[PBEsol] monoclinic VW3Ta2C6 in Cm: average distance from the V site to its 6 nearest neighbors = 2.178 angstrom
[PBE] monoclinic VAlSr4O8 in C2/m: average distance from the V site to its 6 nearest neighbors = 1.896 angstrom